Computed values

Compound & Symmetry & System & Method & Remark & Result \\
\hline
a-InGaO (In:Ga = 1:1) & - & In atom (bonded to 4 O; 3.57 Å from the defect) at an O vacancy (charge 0; the missing O was bonded to 3 In; nearest metals In at 1.8 Å, In at 2.0 Å, In at 2.0 Å, Ga at 3.2 Å and In at 3.6 Å) & LAK on r2SCAN geometries & such values missed their lab check, which had only other elements; a learned potential made the glass; the sign means little, as η is near 1 & quadrupole coupling C_Q of ¹¹⁵In 282 MHz \\
cyclo[CH(SiCl)CHCHCHCH]* + * → cyclo[CH(Si)CHCHCHCH]* + Cl* on CoSi(100) (Co/Si-terminated) & - & - & r2SCAN+rVV10//rev-vdW-DF2 & the same calculation in rev-vdW-DF2 missed its lab check; the saddle has no imaginary mode on a rigid slab; the saddle is mainly another motion than the bond's breaking; the slab's lower magnetic state isn't used & activation barrier from the adsorbed reactant 0.57 eV \\
bare W(110) & - & reaction Mo(CO)6 → Mo(CO)5* + CO* at a full inhibitor layer of trimethylamine (bound by NMe3 → C3H8N* + ½ H2; 3.4 per nm²), 1.48 nm² cell & r2SCAN+rVV10 & not checked against measurements; other bonds change too; the inhibitors move aside, over an unknown barrier & reaction energy (from the separated reactants to the adsorbed products) -4.46 eV \\
Al$_{5}$W & P6$_{3}$22, hexagonal & Al excess of 0.2 at.% & RPBE + dilute-defect thermodynamics & the same calculation in r2SCAN missed its lab check on diffusion in compounds & effective activation energy at 300 °C of diffusion by the Al vacancy, formation plus migration (in the basal plane) 2.04 eV; effective activation energy at 300 °C of diffusion by the Al antisite-vacancy pair, formation plus migration (in the basal plane) 4.68 eV; effective activation energy at 300 °C of diffusion by the Al interstitial, formation plus migration (in the basal plane) 4.33 eV \\
pair of neutral He and Lu atoms in vacuum & - & lowest-lying electronic state obtained & scalar-relativistic r2SCAN & - & energy of the next electron configuration found above the lowest (0.8 Å apart) 0.95 eV; energy of the next electron configuration found above the lowest (0.9 Å apart) 0.92 eV; energy of the next electron configuration found above the lowest (1 Å apart) 0.91 eV; energy of the next electron configuration found above the lowest (1.1 Å apart) 0.92 eV; energy of the next electron configuration found above the lowest (1.2 Å apart) 0.89 eV; energy of the next electron configuration found above the lowest (1.3 Å apart) 0.79 eV \\
α-cristobalite SiO$_{2}$(101) at a single-silanol coverage of 4.9 groups/nm² & - & etch step (*O)2SiF2 + HCOOH(g) → (*O)SiF2(OCHO) + *OH (HCOOH breaking the Si-O back bond; once the site has reacted with 1 HF), 1.63 nm² surface cell & HSE06-D3(BJ)//r2SCAN+rVV10 & not checked against measurements & adsorption energy before reaction (negative if bound) -0.65 eV; reaction energy (from the separated reactants to the product) 0.13 eV; reaction energy (from the separated reactants to the product, at the best site found) -0.04 eV \\
monoclinic hafnium oxide & - & La$_{Hf}$-H$_{i}$ associate, charge state +1, total spin 1/2, approximate point group C1 & HSE06 hybrid DFT & - & net spin on all the H atoms 0.00 electrons; net spin on all the Hf atoms -0.03 electrons; net spin on all the La atoms 0.02 electrons; net spin on all the O atoms 1.00 electrons \\
zinc-blende Ge$_{0.5}$Si$_{0.5}$ & F-43m, cubic & Ru$_{Ge}$ & DD-RSH-CAM & - & distance from the Ru atom to its nearest neighbour, Si (charge 0) 2.30 Å; displacement of the Ru atom from the lattice site (charge 0) 0.07 Å; distance from the Ru atom to its nearest neighbour, Si (charge -1) 2.27 Å; displacement of the Ru atom from the lattice site (charge -1) 0.12 Å \\